Computed values

formula	symmetry	method	result
Cl<sub>12</sub>H<sub>12</sub>N<sub>3</sub>RbSn<sub>4</sub>	P1	r2SCAN+rVV10	volumetric mass density 2.71 g/cm³; energy relative to the most stable decomposition products 17 meV/atom; atomization energy per atom 3.27 eV per atom
Ce4AlSi3O16	P-4m2	r²SCAN	volumetric mass density 4.99 g/cm³; energy relative to the most stable decomposition products 102 meV/atom; atomization energy per atom 6.53 eV per atom; density of states at the Fermi energy 0.30 per eV per atom
RhPt2	Cmcm	r2SCAN+rVV10	volumetric mass density 18.57 g/cm³; energy relative to the most stable decomposition products 4 meV/atom; atomization energy per atom 6.04 eV per atom; density of states at the Fermi energy 1.41 per eV per atom
Bi<sub>2</sub>Ca<sub>9</sub>Te<sub>6</sub>	P2<sub>1</sub>/c	r2SCAN+rVV10	volumetric mass density 4.55 g/cm³; energy relative to the most stable decomposition products 40 meV/atom; atomization energy per atom 3.99 eV per atom